HISS gives a Ge dangling bond (backed by two Ge and one Si) near the interface of SiO2 on relaxed Si0.25Ge0.75(001) (0.5 Å into the Si0.25Ge0.75 from interface 2, total charge 0, reaction: Ge• + H2 → Ge-H + H) (remark: one path at one site in one model; the released atom ends up bonded, not free; the same calculation in HSE06 missed its lab check) an energy of the initial state with respect to the neutral dangling bond plus free H2 of 0.00 eV and a total-energy change from separated reactants to separated products of 1.26 eV.

r2SCAN gives a threefold-coordinated C atom with one dangling bond and three Si neighbours, near the interface between SiO2 and the polar (0001) and (000-1) faces of 4H-SiC (model no. 4) (0.8 Å into the 4H-SiC from interface 2, the C face, (000-1), of 4H-SiC against SiO2, total charge 0, reaction: C• + H2 → C-H + H) (remark: one path at one site in one model; the same calculation in HSE06 missed its lab check) an energy of the initial state with respect to the neutral dangling bond plus free H2 of 0.27 eV, an energy at the top of the minimum-energy path relative to the unreacted neutral dangling bond and isolated H2 of 0.87 eV, an energy change from the isolated neutral dangling bond and gaseous H2 to the final state of 0.33 eV and a total-energy change from separated reactants to separated products of 0.32 eV.

LC-ωPBE predicts that a dangling bond on an In atom bonded to two P and one O, close to the interface of In-terminated InP(001) with Al2O3 (0.5 Å into the InP from interface 1, the upper cation-terminated (001) face of InP against Al2O3, total charge 0, reaction: In• + H2 → In-H + H) (remark: one path at one site in one model; the released atom ends up bonded, not free; not checked against measurements) has an energy of the initial state with respect to the neutral dangling bond plus free H2 of 0.04 eV, an energy at the top of the minimum-energy path relative to the unreacted neutral dangling bond and isolated H2 of 1.20 eV and a total-energy change from separated reactants to separated products of 1.51 eV.

HSE06 gives a Si dangling bond (backed by two Si and one O) near the interface of La-doped HfO2/SiO2 on Si(001) (0.5 Å into the Si from interface 1, the upper (001) face of Si against SiO2, total charge 0, reaction: Si• + H2 → Si-H + H) (remark: one path at one site in one model; the released atom ends up bonded, not free; may include a change elsewhere in the stack; this method missed its lab check) an energy of the initial state with respect to the neutral dangling bond plus free H2 of 0.02 eV, an energy at the top of the minimum-energy path relative to the unreacted neutral dangling bond and isolated H2 of 0.94 eV and a total-energy change from separated reactants to separated products of 0.89 eV.